When H_i near the SiO2/Si0.75Ge0.25(001) interface, Si0.75Ge0.25 coherently strained to Si (on the a-SiO2 side, 0.4 Å from interface 1, bonds to Si: 1 at charge +1, 1 at charge -1) is calculated with DFT-HSE06 (remark: one site in one model; shallow levels aren't counted; includes a wider rearrangement of the stack), the stable charge with the Fermi level at the VBM of Si0.75Ge0.25 is 1 e and the stable charge with the Fermi level at the CBM of Si0.75Ge0.25 is -1 e.